* C13H13NO4 in P-1: r2SCAN+rVV10 main component V_zz of the EFG tensor at N 2.30 ×10²¹ V/m², asymmetry parameter of the electric field gradient at N 0.74, N NQCC (absolute value) 1.14 MHz, N NQR frequency ν_NQR (highest line) 1.06 MHz
* As4 Si1 Sn1 Zn2 in I-4: r2SCAN meta-GGA main component V_zz of the EFG tensor at Sn -0.87 ×10²¹ V/m², asymmetry parameter of the electric field gradient at Sn 0.00, main component V_zz of the EFG tensor at Si 0.21 ×10²¹ V/m², asymmetry parameter of the electric field gradient at Si 0.00, main component V_zz of the EFG tensor at As -15.0 ×10²¹ V/m², asymmetry parameter of the electric field gradient at As 0.75
* Tl3HgCd2F9 in P-3m1: r2SCAN meta-GGA main component V_zz of the EFG tensor at Cd -0.16 ×10²¹ V/m², asymmetry parameter of the electric field gradient at Cd 0.00
* In1 Rh1 Sc4 Zn2 in R-3m: r2SCAN meta-GGA main component V_zz of the EFG tensor at Rh 5.86 ×10²¹ V/m², asymmetry parameter of the electric field gradient at Rh 0.00, main component V_zz of the EFG tensor at Zn 0.72 ×10²¹ V/m², asymmetry parameter of the electric field gradient at Zn 0.00, Zn NQCC (absolute value) 2.13 MHz, Zn NQR frequency ν_NQR (highest line) 0.639 MHz
* Na3NpHf2N6 in C2/m: r2SCAN meta-GGA main component V_zz of the EFG tensor at Hf 19.3 ×10²¹ V/m², asymmetry parameter of the electric field gradient at Hf 0.00, Hf NQCC (absolute value) 1574 MHz, Hf NQR frequency ν_NQR (highest line) 337 MHz
* zinc indium sulfide in P2/m: r2SCAN+rVV10 main component V_zz of the EFG tensor at Zn -1.97 ×10²¹ V/m², asymmetry parameter of the electric field gradient at Zn 0.26, Zn NQCC (absolute value) 5.81 MHz, Zn NQR frequency ν_NQR (highest line) 1.72 MHz
* Bi1 F6 O2 in P-1: r2SCAN+rVV10 main component V_zz of the EFG tensor at Bi -5.73 ×10²¹ V/m², asymmetry parameter of the electric field gradient at Bi 0.62, Bi NQCC (absolute value) 58.5 MHz, Bi NQR frequency ν_NQR (highest line) 9.43 MHz
* SrRhAgGe in P4/nmm: r2SCAN meta-GGA main component V_zz of the EFG tensor at Ag 13.0 ×10²¹ V/m², asymmetry parameter of the electric field gradient at Ag 0.00, main component V_zz of the EFG tensor at Ge -0.52 ×10²¹ V/m², asymmetry parameter of the electric field gradient at Ge 0.00, Ge NQCC (absolute value) 2.45 MHz, Ge NQR frequency ν_NQR (highest line) 0.408 MHz
* Mn1 Se2 Zn1 in R3m: r2SCAN meta-GGA main component V_zz of the EFG tensor at Zn 0.129 ×10²¹ V/m², asymmetry parameter of the electric field gradient at Zn 0.18, Zn NQCC (absolute value) 0.381 MHz, Zn NQR frequency ν_NQR (highest line) 0.114 MHz, main component V_zz of the EFG tensor at Mn -0.35 ×10²¹ V/m², asymmetry parameter of the electric field gradient at Mn 0.79
* Bi2 Ni1 Rh1 in P-3m1: r2SCAN meta-GGA main component V_zz of the EFG tensor at Ni -2.20 ×10²¹ V/m², asymmetry parameter of the electric field gradient at Ni 0.00, Ni NQCC (absolute value) 8.63 MHz, Ni NQR frequency ν_NQR (highest line) 4.32 MHz, main component V_zz of the EFG tensor at Rh -2.81 ×10²¹ V/m², asymmetry parameter of the electric field gradient at Rh 0.00
* Pt2RhS4 in Imma: r2SCAN meta-GGA main component V_zz of the EFG tensor at Rh -4.41 ×10²¹ V/m², asymmetry parameter of the electric field gradient at Rh 0.16
* Y2Ni2Cu in C2/c: r2SCAN meta-GGA main component V_zz of the EFG tensor at Cu -3.61 ×10²¹ V/m², asymmetry parameter of the electric field gradient at Cu 0.32, Cu NQCC (absolute value) 19.2 MHz, Cu NQR frequency ν_NQR (highest line) 9.77 MHz